Simulation summary

| compound | space group | functional | remark | formation energy referenced to the I4 phases of Ca4GeSe5 and Ca4GeTe5 [meV atom⁻¹] |
|---|---|---|---|---|
| Ca4GeSe4Te | I4/m | vdW-DF3-opt2 | doubtful: it includes the strain energy of another functional's geometry | 5.862 |